DFT results

According to PBEsol on HSE06 geometries, germanium at the aluminum position adjacent to magnesium at the aluminum position (Ge(Al)–Mg(Al)) in corundum (alumina) (charge +1, spin 1/2, about C1 symmetry, nucleus: Al with 6 O at 1.79 to 2.22 Å, 2.22 Å from the atom with the most spin) (remark: HSE06, which gave the structure, may spread the hole too far; the isotropic part lacks core polarization) has an isotropic ²⁷Al HFCC of -9.28 MHz and a ²⁷Al anisotropic hyperfine constant b (A∥ = a + 2b) of 0.87 MHz.
According to HSE06, titanium at the aluminum position adjacent to yttrium at the aluminum position (Ti(Al)–Y(Al)) in aluminum nitride (AlN) (charge -1, spin 1, about Cs symmetry, nucleus: Al with 4 N at 1.85 to 1.92 Å, 2.87 Å from the atom with the most spin, mean of 2 alike) (remark: the isotropic part lacks core polarization) has an isotropic ²⁷Al HFCC of 5.51 MHz and a ²⁷Al anisotropic hyperfine constant b (A∥ = a + 2b) of 0.43 MHz.